DFT results

[MS-PBEl] ordered Sr1.75Ca0.25Sb0.5As0.5 [C2], intermediate pair: density of states within about 0.4 eV of the Fermi energy = 0.460 states/eV per atom
[DFT-r2SCAN] Mg4RhAu2Ag [R-3m], neutral vacant magnesium site (next to 1 Ag, 4 Au, 6 Mg and 3 Rh), 32-site supercell: density of states within about 0.4 eV of the Fermi energy = 0.335 states/eV per atom